Computed values

GaAs (gallium arsenide), oxygen dopant on an arsenic site, charge 0, spin 1/2, about C3v symmetry, nucleus: As with 4 Ga at 2.44 to 2.46 Å, 2.46 Å from the atom with the most spin, mean of 3 alike by DD-PBE0 on HSE06 geometries (remark: this charge is never the stable one) => C_Q(⁷⁵As) 20.8 MHz, spin density integrated over the atom's Voronoi cell 0.050 electrons
low quartz (SiO2), defect pair of a hydrogen interstitial defect and an arsenic dopant on a silicon site, charge -1, spin 1/2, about C1 symmetry, nucleus: As with 3 O at 1.87 to 1.98 Å, part of the defect and with the most spin by HSE06 hybrid DFT (remark: this charge is never the stable one) => C_Q(⁷⁵As) -272 MHz, EFG asymmetry parameter η 0.21, spin density integrated over the atom's Voronoi cell 0.679 electrons, PAW-sphere s spin population of the atom 0.013 electrons, integrated p spin density inside the atomic PAW sphere 0.378 electrons, d contribution to the site's PAW-sphere spin magnetisation 0.009 electrons